When the oxidative addition of the H$_{3}$Si–NH$_{2}$ bond to Al(CH$_{3}$) is calculated with CCSD(T) at the basis limit, the BE of the complex is 28.64 kJ/mol, the E(TS) − E(separated reactants) for insertion is 32.81 kJ/mol and the product energy relative to separated reactants is -164.56 kJ/mol.